TiPtSi (space group Pnma) (+1.6% biaxial strain in the (001) plane) was studied in DFT (PBE), where its strain energy per atom equals 7.637 meV/atom and its average in-plane stress (tensile positive) equals 4.966 GPa.

Within GFN1-xTB (tight binding), beta-Si3N4 (space group P63/m) (-1.6% biaxial strain in the (0001) plane) is found to have a strain energy per atom of 7.516 meV/atom and an average in-plane stress (tensile positive) of -6.731 GPa.

In2SbBi (space group P2_1/m, monoclinic) (+1.6% (001) biaxial strain) was studied in DFT (PBE) (remark: doubtful), where its strain energy per atom equals 2.070 meV/atom.

Within Stillinger-Weber (force field), Zn6STe5 (space group Cm, monoclinic) (+1% (010) biaxial strain) is found to have a strain energy per atom of 1.723 meV/atom and an average in-plane stress (tensile positive) of 1.005 GPa.

Within PET-OMAD-S (machine-learned potential), CdIn2SnSb4 (space group Cm, monoclinic) (-0.75% (001) biaxial strain) is found to have a strain energy per atom of 0.779 meV/atom and an average in-plane stress (tensile positive) of -0.505 GPa.

cadmium dolomite (MgCdC2O6) (ε_biax = -1.5% in the (0001) plane, all other strains zero) was studied in DFT (PBE), where its strain energy per atom equals 4.962 meV/atom and its average in-plane stress (tensile positive) equals -4.588 GPa.

C14 YOs2 (space group P6_3/mmc, hexagonal) (-4.5% (0001) biaxial strain) was studied in PET-OMAD-S (machine-learned potential), where its strain energy per atom equals 75.76 meV/atom and its average in-plane stress (tensile positive) equals -17.43 GPa.

Mg3In3Si2 (space group Pm, monoclinic) (-1.2% (001) biaxial strain) was studied in PET-MAD-S 1.6 (machine-learned potential), where its strain energy per atom equals 1.750 meV/atom and its average in-plane stress (tensile positive) equals -1.063 GPa.

beta-GaS (space group P6_3/mmc, hexagonal) (+0.75% [1-100] uniaxial strain) was studied in PET-OMAD-S+D3(BJ) (machine-learned potential), where its strain energy per atom equals 0.413 meV/atom and its longitudinal stress in uniaxial tension (+) or compression (−) equals 0.871 GPa.

Ge2SeTe (space group Cm, monoclinic) (+1.5% [010] uniaxial strain, lateral dimensions fixed) was studied in DFT (PBEsol), where its strain energy per atom equals 1.652 meV/atom and its longitudinal stress in uniaxial tension (+) or compression (−) equals 1.648 GPa.

Within PET-OMat-S (machine-learned potential), Cr3Si-type V3As (+0.5% (110) biaxial strain) is found to have a strain energy per atom of 0.587 meV/atom and an average in-plane stress (tensile positive) of 1.475 GPa.

Within PET-OMat-S (machine-learned potential), Sc3AlN4 (space group C2/m, monoclinic) (ε_biax = -2.4% in the (001) plane, all other strains zero) is found to have a strain energy per atom of 21.31 meV/atom and an average in-plane stress (tensile positive) of -13.86 GPa.